K2Rh2USe6 (potassium rhodium uranium selenide) (space group C2/m, #12) by r2SCAN+rVV10 → enthalpy of formation -1.07 eV per atom
C15H10Br2ClHgN3O (space group P-1) by r2SCAN+rVV10 → average volume of chlorine atoms by Bader partitioning 29.8 Å^3
Mn3Fe2W(PO4)6 (space group P1, #1) by r2SCAN+U shifted to the HSE06 gap → n (λ = 589 nm, E at 39° to c) 1.58, index of refraction at 38° to the a-axis for a wavelength of 589 nm 1.66, refractive index at 589 nm nearly normal to the ac plane 2.00
YBiWO6 (yttrium bismuth tungsten oxide) (space group P-31c, #163) by r2SCAN → average volume of yttrium atoms by Bader partitioning 12.6 Å^3, average volume of bismuth atoms by Bader partitioning 18.3 Å^3, average volume of tungsten atoms by Bader partitioning 8.7 Å^3, average volume of oxygen atoms by Bader partitioning 14.5 Å^3
FrLi2As (space group Pmmn) by r2SCAN+rVV10 → volume 27.1 Å³/atom
Ca-Pt-In-Sn compound CaPtInSn (space group Amm2, #38) by r2SCAN → shear modulus G 38.8 GPa, Young modulus 99.5 GPa, lateral contraction ratio ν 0.28, density ρ 8.59 g/cc, inverse volume compressibility 75.6 GPa, universal elastic anisotropy (A_U) 0.84
Ag-Al-Sn compound Ag12Al3Sn (space group P4/mmm, #123) by r2SCAN → volume 17.2 Å³/atom
Li3MnV(P2O7)2 (space group P1, #1) by r2SCAN+U → saturation magnetization 0.30 T
La-Mg-Au-Sn compound LaMgAu4Sn2 (space group R-3m, #166) by r2SCAN → wavelength of the reflectance dip 470 nm, minimum reflectance of the dip 56 %
YSbO4 (space group I4_1/a, #88) by r2SCAN → volume 12.6 Å³/atom
Sc4P3S (space group Cmmm, #65) by r2SCAN → average Bader charge of Sc 1.71 e, average Bader charge of P -1.78 e, average Bader charge of S -1.47 e
HfIn (space group P2/m) by r2SCAN → theoretical band gap E_g 0.00 eV
RbCeBe2Cl8 (rubidium cerium beryllium chloride) (space group R-3, #148) by r2SCAN+U shifted to the HSE06 gap → long-wavelength limit of the optical refractive index n_∞ 1.63, ε_inf 2.65, real part of the complex refractive index at 589 nm 1.64, optical anisotropy Δn in the long-wavelength limit 0.008, birefringence at 589 nm 0.008, ν_d 61
Na2Li2MnO4 (sodium lithium manganese oxide) (space group C2/m, #12) by r2SCAN+U → m_e* 2.90 m_0
UMoO5 (uranium molybdenum oxide) (space group C2/c, #15) by r2SCAN+U → electron density-of-states effective mass 4.4 m_0, conduction-band effective DOS at 300 K 2.3e+20 cm⁻³, ΔE to next CB (same spin) 0.00 eV, energy offset to the CBM of the other spin channel 0.25 eV, hole eff. mass 0.74 m_0, hole DOS effective mass 2.2 m_0
Zn3Fe2O7 (zinc iron oxide) (space group Cmc2_1, #36) by r2SCAN+U → average volume of zinc atoms by Bader partitioning 9.0 Å^3, average volume of iron atoms by Bader partitioning 6.9 Å^3, average volume of oxygen atoms by Bader partitioning 11.1 Å^3
Rh-Pt-Sn compound Rh6PtSn (space group C2/m, #12) by r2SCAN → inverse volume compressibility 241 GPa
BaYMn2S5 (space group P4/mmm) by r2SCAN → ε_2^inter(0.5 eV) 0.00, ε_2^inter(0.75 eV) 0.05, ε_2^inter(1 eV) 0.21, ε_2^inter(1.25 eV) 0.39, ε_2^inter(1.5 eV) 0.50, ε_2^inter(2 eV) 1.4
C12H12HgI2N2 (space group P-1, #2) by r2SCAN+rVV10 → electron density-of-states effective mass 5.7 m_0, conduction-band effective DOS at 300 K 3.4e+20 cm⁻³, CB1–CB2 separation 0.22 eV, hole eff. mass 7.8 m_0, hole DOS effective mass 6.0 m_0, N_v at 300 K 3.7e+20 cm⁻³
Ni3Pt4Sb (space group I4/mmm) by r2SCAN → ρλ along the worst axis 13.5 ×10⁻¹⁶ Ω m², spin polarization of the current 77 %
Ru-Cr-Ga compound Ru2CrGa (space group Fm-3m, #225), Mössbauer signal from 99Ru nuclei by r2SCAN → Ru Mössbauer isomer shift with respect to ruthenium metal -0.32 mm/s, Ru quadrupole coupling constant 0.04 mm/s, principal EFG component V_zz at the Ru site 0.49 ×10²¹ V/m², Ru quadrupolar asymmetry parameter η_Q 0.00
Ag2NiInF8 (space group P2/m) by r2SCAN+U → enthalpy of formation -2.01 eV per atom
MgNbMn4 (space group F-43m) by r2SCAN → Nb 4d projected DOS at the Fermi level (states/eV per Nb atom) 0.63, Mn 3d projected DOS at the Fermi level (states/eV per Mn atom) 0.53
Ag5PTe2Se4 (space group Amm2, #38) by r2SCAN+rVV10 → ε_2^inter(0.5 eV) 0.70, ε_2^inter(0.75 eV) 1.7, ε_2^inter(1 eV) 2.4, ε_2^inter(1.25 eV) 3.8, ε_2^inter(1.5 eV) 5.2, ε_2^inter(2 eV) 9.6
Y-Rh-Cu compound Y2RhCu3 (space group Fmmm, #69) by r2SCAN → ρλ along the worst axis 19.2 ×10⁻¹⁶ Ω m²
Ca2Pt4GaAl3 (space group P-4m2) by r2SCAN (remark: elastically unstable) → density ρ 8.98 g/cc
Sr-Au-Ga compound SrAu3Ga (space group P6_3/mmc, #194) by r2SCAN → mean imaginary part of the interband dielectric function from 800 to 2500 nm 37
HfZn2Si (space group P4/mmm) by r2SCAN → enthalpy of formation -0.32 eV per atom
NaLaP2O7 (space group Pnma, #62) by HSE06 → theoretical band gap E_g 7.14 eV
Sc-Ti-Co compound ScTiCo2 (space group Fm-3m, #225) by r2SCAN → d ln μ/d ln V of the magnetic moment μ 1.86, inverse volume compressibility 129 GPa
Ba4Al3Ge (barium aluminum germanide) (space group Pmm2, #25) by r2SCAN → enthalpy of formation -0.35 eV per atom
Sr-Pt-In compound Sr2Pt3In5 (space group Cmc2_1, #36) by r2SCAN → theoretical band gap E_g 0.00 eV